Computed values

With rev-vdW-DF2, we obtain for Pd substituting for Nb in 2H-NbSe2 (space group P63/mmc) (1 in 8) (remark: doubtful: the cells may differ in a second way, such as a distortion that only some of them made, so their differences needn't come from the stated change) a density of states within about 0.4 eV of the Fermi energy of 0.502 states/eV per atom. Calculations on a neutral tungsten-site vacancy (V_W) (next to 3 Nb and 5 W) in W2Nb (space group #164) (36-atom cell) with vdW-DF3-opt2 yield a density of states within about 0.4 eV of the Fermi energy of 0.603 states/eV per atom. With r2SCAN+rVV10, we obtain for LaRhAl11 (space group P-1) a density of states within about 0.4 eV of the Fermi energy of 0.382 states/eV per atom. With BEEF-vdW, we obtain for InZn2La (space group #51) a density of states within about 0.4 eV of the Fermi energy of 0.506 states/eV per atom. Calculations on Cr substituting for Mn (site 1 of 5) in Mn14FeCo (space group P4/mmm) (1 in 28) with DFT (r2SCAN) (remark: doubtful: it relaxed to a cell whose proportions differ from the given one's by over 8%) yield a density of states within about 0.4 eV of the Fermi energy of 0.729 states/eV per atom, a spin polarization near the Fermi level of -16.43 %, a total spin magnetic moment of the cell of 30.24 μB and a highest spin magnetic moment among all atomic sites of 3.801 μB. With vdW-DF-cx, we obtain for Ca2Zn4AlGe3 (space group P-4m2) a density of states within about 0.4 eV of the Fermi energy of 0.194 states/eV per atom. With r2SCAN+rVV10, we obtain for a lead substitutional on germanium (Pb_Ge) in Pd6Ge2As (space group #157) (1 in 12) a density of states within about 0.4 eV of the Fermi energy of 0.257 states/eV per atom. Calculations on Mo3WTaN5 (space group #156) with r2SCAN+rVV10 yield a density of states within about 0.4 eV of the Fermi energy of 0.484 states/eV per atom.